DFT results

Crystal & System & Method & Remark & Result \\
\hline
wurtzite Al0.67Sc0.33N with Y on 16.7% of the cation sites & (0001) film at -3% biaxial strain, one quasi-random Al24Sc16Y8N48 cell & GGA-PBEsol & not checked against measurements & c-axis longitudinal acoustic velocity with piezoelectric stiffening 7.76 km/s \\
alpha-quartz SiO2 & Ag on the Si site, in its lowest form at each charge & r2SCAN meta-GGA & depends on the cell's size; not checked against measurements & shift per unit pressure of the (-1/-2) defect level measured from the valence band edge, ET − EV -45 meV/GPa; pressure dependence of the (-1/-2) level depth below EC, d(EC − ET)/dP 138 meV/GPa \\